Simulation summary

Calculations on MoSi2 (No. 139) (C11b-type, under equal biaxial tensile strains in (100), zero stress normal to the plane) with r²SCAN yield a ρv² of the softest acoustic branch as q → 0 (ε_biaxial = 6%) of 121.4 GPa and a ρv² of the softest acoustic branch as q → 0 (ε_biaxial = 8%) of 87.3 GPa.

Calculations on rutile TiO2 with 1 Al for Ti and 1 interstitial H in 8 formula units (lowest arrangement found, stress-free, space group P1, the ideal rutile cell's axes a ≤ b) with PBEsol on r2SCAN+rVV10 geometries (remark: this method missed its lab check) yield an a-axis high-frequency permittivity ε_∞ of 6.41, a high-frequency relative permittivity ε_∞ in the b direction of 6.50 and an electronic (ion-clamped) permittivity along c of 7.49.

Calculations on the gas-phase reaction [Lu(OMe)3]2 → 2 Lu(OMe)3 with r2SCAN-D4//PBE0-D3(BJ) (remark: not checked against measurements) yield a 298 K dissociation enthalpy of 283.1 kJ/mol.

Calculations on Si–O bond cleavage in the low-k organosilicate cluster model Si(CH3)3–OSiH3 by OH⁻ with N(CH3)4⁺ in aqueous solution (3 extra explicit H2O, [preassociated etchant] = 1 M, associative mechanism) with B3LYP-D4/C-PCM (remark: this method missed its lab check) yield a rise in G at 25 °C evaluated between the same two points as the ωB97M-V barrier of 79.4 kJ/mol.

With ωB97X-D3(BJ), we obtain for the gas-phase reaction MoOCl4 + Si(NH2)(OSiH3)3 → MoO(NHSi(OSiH3)3)Cl3 + HCl (second reactant: a molecular model of an amino group on oxide; surface modeled: silicon oxynitride) a distance between the newly bonded H and Cl atoms in the second product of 1.28 Å and a H–Cl Mayer bond order in the second product (new bond) of 0.99.

With rev-vdW-DF2//r2SCAN+rVV10, we obtain for the reaction N-H* + TaCl5 → N-TaCl4* + HCl on amorphous Si3N4 with 4.3 NH2 and 4.3 NH per 100 Å² of surface (supercell area of 1.16 nm²) (remark: not checked against measurements; its edge-sharing tetrahedra may be unusually reactive; one patch of a glass that a learned potential made; the adsorbed by-product has given its proton to another atom; the slab has a lower form) a ΔE_r for forming the adsorbed products from the non-interacting reactants of -1.39 eV and a desorption energy E_des of the gas-phase product of 0.78 eV.

Calculations on the etch step (*Ge)2GeCl2 → the surface without it + GeCl2(g) (GeCl2 leaving; once the site has reacted with 1 Cl2) on dimer-reconstructed Ge(100)-(2×1) surface with each dimer atom capped by one Cl (cell area 1.28 nm²) with transition-state theory on r2SCAN+rVV10 (remark: this method missed its lab check on barriers; a lower path may exist; includes the strain of a crowded layer; the products lie above the transition state) yield a log10 k for crossing the barrier at 25 °C (k in s⁻¹) of 0.4, a log10 k for crossing the barrier at 250 °C (k in s⁻¹) of 6.1 and a log10 k for crossing the barrier at 600 °C (k in s⁻¹) of 9.2.

With LAK on r2SCAN geometries, we obtain for a Ga atom (bonded to 5 O; to 6 O without the defect; 2.73 Å from the defect) at interstitial H (charge +1; as a hydroxyl; nearest metals Zn at 2.5 Å, Ga at 2.7 Å, In at 2.8 Å, Zn at 2.9 Å and Zn at 3.0 Å) in low-density a-InGaZnO4 (ρ = 5.53 g/cm³) (remark: such values missed their lab check; a learned potential made the glass) a nuclear quadrupole coupling constant C_Q of ⁷¹Ga of -34.1 MHz.

With rev-vdW-DF2, we obtain for MoF5 adsorbed on Si-terminated Mo5Si3(110) (remark: this method missed its lab check; some starts fell apart, so it may be short-lived) an adsorbate binding energy (negative = attractive) of -2.60 eV and an energy of formation from Mo(s), HF(g) and H2(g) of -3.22 eV.

Calculations on gaseous In(NMe2)2⁺ (singlet, cation of: bis(dimethylamido)indium) with r2SCAN-D4//ωB97X-D3(BJ) (remark: a ground state's spin is unsure) yield a ΔE_elec(triplet − singlet) of -0.07 eV.

Calculations on a C atom (bonded to 4 Si at 1.87 to 1.94 Å; 1.4 Å into the 4H-SiC from the interface at the Si face (0001) of 4H-SiC) in a stack of nitrided SiO2 film on the polar 4H-SiC surfaces with HSE06 (remark: one small model of the interface) yield a C IAO charge (ground state) of -1.07 e.

With r²SCAN, we obtain for the perfect 60° dislocation in ZnS (F-43m) (Burgers vector 1/2⟨110⟩, line along ⟨110⟩, glide plane (111), lowest core structure found, dipole array with cores 18 Å apart) (remark: not checked against measurements) a minimum bond angle at the S core of 81 °, a θ_max at the S core of 136 °, a minimum relative change in atomic Voronoi volume at the S core, relative to bulk of -5.6 % and a maximum Voronoi volumetric strain of an atom at the S core, relative to bulk of 15.8 %.

With LC-ωPBE-D3(BJ)/SMD//B3LYP-D4, we obtain for the cleavage of the SiF-Si bond beneath the dimer of the H-capped Si9 cage model of Si(100) by HF2⁻ in water (associative attack at 1 molar etchant, with 3 more water molecules included explicitly) (remark: this method missed its lab check; the change with temperature is unreliable; rough, as its top isn't a saddle; B3LYP-D4 and ωB97M-V disagree, so the saddle may be misplaced) a log10 of the reaction rate per bond in 1/s from the Eyring equation at 80 °C with 1 M etchant of -3.6.

With CCSD(T)//ωB97X-D3(BJ), we obtain for the H⁻ + GaBr⁺ ion-pair channel of gas-phase GaHBr under electron impact (remark: not checked against measurements) a thermochemical threshold at 0 K of 9.87 eV.

Calculations on normal Si-O bond near the interface of a-SiO2 on a-InGaZnO4 (0.4 Å into the amorphous InGaZnO4 from interface 1, total charge 0, reaction: Si-O + H2S → Si-SH + H-O) with RPBE + transition-state theory with a kT/h prefactor (remark: one path at one site in one model; not checked against measurements) yield a base-10 logarithm of the zero-point-corrected forward rate in s⁻¹ at 125 °C of -25.9, a base-10 logarithm of the zero-point-corrected forward rate in s⁻¹ at 400 °C of -9.8, a log10 k_r (s⁻¹, ZPE-corrected, T = 125 °C) of -7.3 and a log10 k_r (s⁻¹, ZPE-corrected, T = 400 °C) of 1.2.

With r2SCAN-D4//ωB97X-D3(BJ), we obtain for gaseous ScCl3(NH3) (name: amminetrichloroscandium) (remark: not checked against measurements) a vertical ionization potential of 10.21 eV, an adiabatic ionisation energy of 9.97 eV, an electron affinity (vertical) of 0.40 eV, an adiabatic electron affinity of 0.67 eV and a vertical detachment energy (VDE) of the anion of 1.43 eV.

Calculations on the reaction O-[C5H13O2Si]* + HfCl4 → O-HfCl3* + [C5H13O2Si]Cl* at a full inhibitor layer of trimethoxy(propyl)silane (bound by Si(nPr)(OMe)3 + H* → SiC5H13O2* + CH4O; 2.0 per nm²), less one molecule per cell, on OH-terminated amorphous TiO2 (4.1 OH nm⁻²) (supercell area of 1.46 nm²) with optB88-vdW//r2SCAN+rVV10 (remark: not checked against measurements; one patch of a glass that a learned potential made; other bonds change too) yield a ΔE_r for forming the adsorbed products from the non-interacting reactants of -0.67 eV.

Calculations on CH2CHCCH(ads) on IrSi(011) (b < a < c setting) with outermost Si layer with detailed balance with unit sticking on RPBE//rev-vdW-DF2 (remark: the same calculation in rev-vdW-DF2 missed its lab check on binding energies) yield a log10 of the thermal desorption rate constant k_des in s⁻¹ at 200 °C of 2.5, a log10 of the thermal desorption rate constant k_des in s⁻¹ at 300 °C of 5.5 and a log10 of the thermal desorption rate constant k_des in s⁻¹ at 400 °C of 7.6.

Calculations on B2H6 adsorbate on a clean AlN(10-10) substrate (coverage 1.08 per nm², reacted: 1 of its B on 1 N, 1 of its B on 1 Al, rearranged, and in the adsorbate 1 B-H bond opened) with r2SCAN+rVV10 (remark: not checked against measurements; other products may be lower) yield a reactive adsorption energy E_ads vs. gas-phase adsorbate (more negative = stronger binding) of -2.51 eV.

Calculations on the reaction NbH(Cp)* → Nb(Cp)* + H* on Si-terminated NbSi2(10-12) with harmonic transition-state theory on rev-vdW-DF2 (remark: this method missed its lab check on barriers) yield a log10(k_f/s⁻¹) at 200 °C of 8.1, a log10(k_f/s⁻¹) at 300 °C of 9.1, a log10(k_f/s⁻¹) at 400 °C of 9.7 and a log₁₀(k_−1/s⁻¹), reverse step, per site with θ = 1 for each reacting adsorbate, T = 300 °C of 8.1.

Calculations on the gas-phase reaction Ru(Me-amd)2 → Ru(Me-amd) + Me-amd (Me-amd: N,N'-dimethylacetamidinato) with ωB97M(2)//PBE0-D3(BJ) (remark: not checked against measurements; a ground state's spin is unsure) yield a ΔH_diss(298 K) of the bond of 461.7 kJ/mol.

Calculations on the aqueous equilibrium [Ga(H2O)6]³⁺ + C6H5O⁻ ⇌ [Ga(C6H5O)(H2O)5]²⁺ + H2O (ligand, in any protonation state: phenolate) with DLPNO-CCSD(T)/CBS//B3LYP-D4 plus ωB97M-V/SMD solvation with no outer waters (remark: the same calculation in ωB97M-V/SMD missed its lab check; the method's mean absolute error on like measurements is 9.5 log units) yield a binding constant expressed as log10 K at 25 °C of 18.0.

Calculations on an O atom (bonded to 2 In and 2 Ga; to 1 In and 2 Ga without the defect; 3.10 Å from the defect) at an O vacancy holding one H (charge +1; as H on metal; the missing O was bonded to 2 In and 1 Ga; nearest metals Ga at 1.9 Å, In at 2.2 Å, In at 2.4 Å, Ga at 3.0 Å and Ga at 3.4 Å) in amorphous indium gallium oxide with an atomic In:Ga ratio of 1:2 with LAK on r2SCAN geometries (remark: such values missed their lab check; a learned potential made the glass) yield a C_Q(¹⁷O) of 4.01 MHz.

Calculations on a Hf atom (bonded to 4 Cl, and to P of the surface) of intact adsorbed HfCl4 on InP(110) (clean surface) (adsorption density 0.68 nm⁻²) with PBEsol ΔSCF on r2SCAN+rVV10 geometries (remark: not checked against measurements; less sure, as electrons probably drifted into a level that the hole pulls down; less sure for a transition metal in a compound) yield a Hf 4f7/2 core-level shift with respect to Hf bound to 4 Cl atoms in gaseous HfCl4 of -2.48 eV.